First-principles data

Formula  Space group  Method  Enthalpy of formation [eV atom⁻¹]
EuGdAlO4  I4mm  r2SCAN  -3.42
Ca2MgIr4P3  P-4m2  r2SCAN  -0.85
La3AgAl3Sn2  P-62m  r2SCAN  -0.59
C6H10N18O2  P-1  r2SCAN+rVV10  0.06
La2Pd2Ge  C2/c  r2SCAN  -0.91
Ni4BP  P4/mmm  r2SCAN  -0.37
BaSn2IF5  Pmma  r2SCAN  -2.73
TaMnRu2  P4/mmm  r2SCAN  -0.38
Ti4FePt5  P4/mmm  r2SCAN  -0.82
Sc2AgAl3  Fmmm  r2SCAN  -0.45
U2RhIn8  P4/mmm  r2SCAN  -0.38
Zr4AgIn5  P4/mmm  r2SCAN  -0.35